According to ωB97M-V//r2SCAN+rVV10, the reaction SiH2Cl2(g) + H* → SiH2Cl* + HCl(g) (exchange with a surface group; the molecule's Cl atom bonds to the surface group's H atom, and the rest of the molecule stays on the surface) at a surface In atom on H-covered InN(0001) (H on three top atoms in four, 1.30 nm² cell) (remark: not checked against measurements; other bonds change too) has a reaction energy ΔE, separated reactants → separated products of 0.51 eV, an energy of the adsorbed products relative to the separated reactants, before desorption of -0.29 eV and an E_des of the gaseous product of 0.80 eV. At the harmonic transition-state theory on optB88-vdW//rev-vdW-DF2 level, the dissociation of adsorbed HCOOH into adsorbed HCOO and H on Ru(10-15) with 1.8 preadsorbed ethylbenzene molecules per nm² (1.69 nm² cell, PhEt: ethylbenzene) (remark: the same calculation in rev-vdW-DF2 missed its lab check on clean surfaces' barriers; an adsorbed state may be short-lived) shows a log10 of the rate constant of the forward reaction in s⁻¹ at 200 °C of 8.5, a log10 of the rate constant of the forward reaction in s⁻¹ at 300 °C of 9.3 and a log10 of the rate constant of the forward reaction in s⁻¹ at 400 °C of 9.8. According to HSE06, Ga replacing As near the interface between an Al2O3 overlayer and cation-terminated In0.5Ga0.5As(001) (0.7 Å into the In0.5Ga0.5As from interface 2, the lower cation-terminated (001) face of In0.5Ga0.5As against Al2O3, at a site bonded to 2 Ga + 2 In, Fermi level at the VBM of In0.5Ga0.5As, against α-Ga and grey As) (remark: one site in one model; includes a wider rearrangement of the stack; not converged with the cell's size; a hybrid's energy for a metal is a doubtful reference; not checked against measurements) has a formation energy (q = 0) of 1.34 eV. According to r2SCAN+rVV10, the etch step *IrO2 + *O → IrO3(g) (the Ir is an adatom, and takes O from the terrace) on Ir(111) with its terrace covered by 8.8 O per nm² (surface area of 1.02 nm² per cell) (remark: not checked against measurements; a higher saddle may lie on the way; its electronic state is in doubt; the open-shell product is less sure) has an effective activation energy Ea,eff (largest uphill climb from any state to a later one, desorption included) of 2.61 eV. At the RPBE level, a lone Cl ad-atom on Au(100) (remark: the same calculation in r2SCAN+rVV10 missed its lab check on barriers) shows a lowest hopping diffusion barrier of 0.152 eV. According to HSE06, interstitial H near the interface of nitrided SiO2 on Si0.75Ge0.25(110) strained to Si (within amorphous SiO2, 0.5 Å off interface 1, attached to 1 N in charge state q = +1, to 1 Si in charge state q = -1) (remark: one site in one model; one charge is only metastable; this method missed its lab check) has a thermodynamic charge transition level ε(+1/-1) referenced to the Si0.75Ge0.25 valence band maximum of 1.03 eV, a (+1/-1) charge transition level below the CBM of Si0.75Ge0.25 of -0.13 eV, a (+1/-1) charge transition level above the VBM of amorphous SiO2 of 4.81 eV and a trap level (+1/-1) below EC of a-SiO2 of 2.66 eV. According to r2SCAN on r2SCAN+rVV10 geometries, a surface N atom (bonded to 4 Ta, and to Ga of the adsorbate; 0.2 Å above the adsorbate-free surface's top heavy atom) beside intact adsorbed GaEt3 on bare cubic TaN(100), distorted (coverage 0.65 per nm²) (remark: the thin slab distorts; the surface is metastable, as it has a lower form) has a Bader charge on N in the ground state of -1.64 e and a Bader atomic charge q(N) in the core-hole final state, hole charge counted of -1.40 e. According to r2SCAN, Si replacing Co at the coincidence-site interface joining the (001) face of B20 CoSi to the Ta-terminated (0001) face of WC-structured TaN (1 antisite/1.54 nm², 8:21 surface-cell match, twist angle 0°, strain in TaN of -0.5% and -1.5%) (remark: not checked against measurements; an idealized interface, with no sites tried inside the TaN; r2SCAN probably overstates its magnetism; the host has moments that may be an artifact; the interface was relaxed in a higher electronic state) has an E_seg,min (from a substitutional site in bulk CoSi, negative if bound) of -1.64 eV. At the B3LYP-D4/C-PCM level, the second transition state in the aqueous cleavage of the Si-O bond of Si(OH)3-OC2H5 (a cluster model of deposited SiO2) by HF (3 further explicit waters, etchant at 1 mol/L, associative path; at this point: 2 H transfers) shows a Si–O(leaving group) distance of 1.752 Å and a magnitude of the imaginary vibrational frequency of 679 1/cm. At the B3LYP-D4/C-PCM level, the ring opening of Si(OH)2O(SiH2O), a cluster model of strained SiO2, by H2F3⁻ in aqueous solution at the Si–O bond of Si(OH)2-O (with 3 extra explicit water molecules and 1 M etchant, via an associative route) (remark: this method missed its lab check) shows a Gibbs energy change at 25 °C on going from the structure at the foot of the ωB97M-V barrier to the one at its top of 21.6 kJ mol⁻¹. At the r2SCAN+rVV10 level, the band of the bend of GeH bonded to three Ge (2 modes per cell) beside the reacting site before the step SiH3CH3(g) → SiH2CH3* + H* (at two bonded surface atoms (bare Ge and bare Ge)) on otherwise H-terminated Ge(110) (in-plane cell area of 1.4 nm²) (remark: not checked against measurements) shows an out-of-plane IR intensity per cell of 1.5 km/mol. According to r2SCAN ΔSCF, the (Cd_Ga + B_Ga) complex in wurtzite gallium nitride (charge -1, atom: B with 4 N at 1.57 to 1.71 Å, part of the defect) (remark: such values missed their lab check, which had only other elements) has a B 1s BE shift referenced to the boron-on-gallium defect with charge 0 of -0.54 eV, an initial-state contribution to the B 1s core-level shift relative to substitutional B on the Ga site in charge state 0 of -0.56 eV and a final-state component of the B 1s CLS (vs. B_Ga with q = 0) of 0.02 eV.